gaseous S(OH)(OEt)⁺, doublet, cation of: ethoxo(hydroxo)sulfur by ωB97X-D3(BJ) => Hirshfeld charge on the S atom 0.57 e, Hirshfeld charge on the hydroxo ligand 0.15 e, Hirshfeld charge on the ethoxo ligand 0.28 e, Hirshfeld spin population on the S atom 0.63, Hirshfeld spin population on the hydroxo ligand 0.16, Hirshfeld spin population on the ethoxo ligand 0.21
gaseous SO2Br⁺, singlet, rearranged, cation of: bromodioxosulfur by ωB97X-D3(BJ) => Hirshfeld charge on the S atom 0.75 e, least positive Hirshfeld charge on one O atom -0.07 e, most positive Hirshfeld charge on one O atom -0.06 e, Hirshfeld charge on the Br atom 0.38 e
gaseous SFCl⁻, doublet, anion of: chlorofluorosulfur by ωB97X-D3(BJ) => Hirshfeld charge on the S atom -0.16 e, Hirshfeld charge on the F atom -0.30 e, Hirshfeld charge on the Cl atom -0.53 e, Hirshfeld spin population on the S atom 0.78, Hirshfeld spin population on the F atom 0.10, Hirshfeld spin population on the Cl atom 0.12
gaseous S(OH)2⁻, doublet, anion of: dihydroxosulfur by ωB97X-D3(BJ) (remark: the ion is at best metastable) => Hirshfeld charge on the S atom -0.29 e, Hirshfeld charge on each hydroxo ligand -0.36 e, Hirshfeld spin population on the S atom 0.65, Hirshfeld spin population on each hydroxo ligand 0.17
gaseous S(O)H⁻, singlet, anion of: hydridooxosulfur by ωB97X-D3(BJ) => Hirshfeld charge on the S atom -0.36 e, Hirshfeld charge on the O atom -0.60 e, Hirshfeld charge on the H atom -0.04 e
gaseous SOF4⁻, doublet, anion of: thionyl tetrafluoride by ωB97X-D3(BJ) => Hirshfeld charge on the S atom 0.41 e, Hirshfeld charge on the O atom -0.39 e, Hirshfeld charge on each F atom -0.26 e, Hirshfeld spin population on the S atom 0.40, Hirshfeld spin population on the O atom 0.00, Hirshfeld spin population on each F atom 0.15
gaseous SH(OEt), name: ethoxohydridosulfur by ωB97X-D3(BJ) => Hirshfeld charge on the S atom 0.02 e, Hirshfeld charge on the lone H on the central S 0.06 e, Hirshfeld charge on the ethoxo ligand -0.08 e
gaseous HSO2, name: hydridodioxosulfur by ωB97X-D3(BJ) => Hirshfeld charge on the S atom 0.44 e, Hirshfeld charge on each O atom -0.27 e, Hirshfeld charge on the H atom 0.10 e, Hirshfeld spin population on the S atom 0.41, Hirshfeld spin population on each O atom 0.24, Hirshfeld spin population on the H atom 0.10